Calculated properties

Bi₄TeSe₂ in No. 166 by r2SCAN+D4 => surface energy of the lowest termination of the easiest face 0.20 J/m²
CuGeAsTe in No. 160, (0001) surface by RPBE (remark: on the As side of (0001), nearest to As) => energy of CO2's fragments side by side in RPBE 2.04 eV
Fe₆RhAl in No. 123 by r2SCAN => magnetic moment 2.15 μB/atom
apatite-type Ba₅V₃O₁₂F by r2SCAN+rVV10 => density 4.77 g/cm³, energy above competing phases 11 meV/atom, cohesive energy 6.17 eV/atom
KC₄O₃N₂H₄I in No. 14 by HSE06 => computed band gap 4.04 eV
ZnHfN₂ in No. 33 by HSE06 => computed band gap 3.69 eV
CaLaMgNbO₆ in No. 7, no spin by r2SCAN => formation energy -3.32 eV/atom
Zr₇N₈ in No. 2, single iron impurity atom by PBEsol => heat of solution of Fe on Zr's site 0.96 eV, heat of solution of Fe on Zr's site at saturation 1.19 eV, change of volume by one atom of Fe on Zr's site -3.3 Å³
SrYScTe₄ in No. 10 by r2SCAN => bulk modulus 34 GPa
Fe₃Al₂Ge in No. 12 by r2SCAN+rVV10 => volume 12.4 Å³/atom
Ba₃Bi₄O₁₂ in No. 229 by r2SCAN+rVV10 => formation energy -1.81 eV/atom
HgSnSe in No. 67, (001) surface by r2SCAN+rVV10 => surface energy 0.31 J/m2
SrTi₂O₅ in No. 59 by r2SCAN => formation energy -3.39 eV/atom
Mn7Si3O14 in P21 by r2SCAN => largest atomic moment 4.21 μB, magnetisation 0.00 T, lead of parallel spins over the best other order -19 meV per magnetic atom
Ba₄Bi₄Se₁₁ in No. 58 by HSE06 => computed band gap 1.26 eV
Cd₄BeTe₅ in No. 82 by HSE06 => computed least direct gap 1.98 eV, computed band gap with spin-orbit coupling 1.67 eV
Sc₂Nb₃Si₃ in No. 38, (010) surface by r2SCAN => surface energy 2.01 J/m2
Ag₇Sn in No. 187 by r2SCAN+rVV10 => formation energy 0.00 eV/atom
ordered Mg₀.₈Hg₀.₂Se in No. 156 by HSE06 => computed band gap 1.52 eV
Zr₅N₂ in No. 15, (331) surface by r2SCAN => work function 3.10 eV
CaCl2 in Pbca, (111) surface by r2SCAN => surface energy 0.31 J/m2
Y2CuGeBi in P63/mmc, (30-38) surface by r2SCAN => surface energy 1.16 J/m2
La₂₇Ir₁₇Ga in No. 1 by r2SCAN (remark: the magnetic order is undecided) => magnetic moment 0.04 μB/atom
potassium isocyanate in No. 46 by r2SCAN => shear modulus 15 GPa, Young's modulus 37 GPa